r²SCAN gives orthorhombic Cu3Zn3In (No. 47) a total magnetic moment per atom of 0.0 Bohr magnetons per atom.
r²SCAN predicts that trigonal YSi2N3 (No. 162) has a total magnetic moment per atom of 0.0 Bohr magnetons per atom.
r2SCAN+U+rVV10 gives NiSn2O5 (Cc) a total magnetic moment per atom of 0.0 Bohr magnetons per atom.
r²SCAN gives orthorhombic CoNiB (No. 46) a total magnetic moment per atom of 0.0 Bohr magnetons per atom.
r²SCAN predicts that Ti5B9C (Amm2) has a total magnetic moment per atom of 0.0 Bohr magnetons per atom.
r2SCANh predicts that Cr2ReO5 (C2/c) has a total magnetic moment per atom of 0.0 Bohr magnetons per atom.
r²SCAN predicts that monoclinic ZnBeWMoN4 (No. 6) has a total magnetic moment per atom of 0.0 Bohr magnetons per atom.
r²SCAN predicts that trigonal HfZr3C2 (No. 164) has a total magnetic moment per atom of 0.0 Bohr magnetons per atom.
r²SCAN gives TiPdAuIn (F-43m) a total magnetic moment per atom of 0.0 Bohr magnetons per atom.
r2SCAN+rVV10 gives tetragonal InTaS4 (No. 91) a total magnetic moment per atom of 0.0 Bohr magnetons per atom.
r²SCAN gives tetragonal NaRuO2F2 (No. 121) a total magnetic moment per atom of 0.0 Bohr magnetons per atom.
r²SCAN gives Cs2BaI4 (R-3) a total magnetic moment per atom of 0.0 Bohr magnetons per atom.
r²SCAN predicts that orthorhombic BaTcSiO5 (No. 58) has a total magnetic moment per atom of 0.0 Bohr magnetons per atom.
r2SCAN+U gives rhombohedral HgNi2O3 (No. 166) a total magnetic moment per atom of 0.0 Bohr magnetons per atom.
r2SCAN+U gives monoclinic Ni2HfO4 (No. 13) (remark: the magnetic order is undecided) a total magnetic moment per atom of 0.1 Bohr magnetons per atom.
r²SCAN predicts that monoclinic Rb2FeAl3 (No. 12) has a total magnetic moment per atom of 0.0 Bohr magnetons per atom.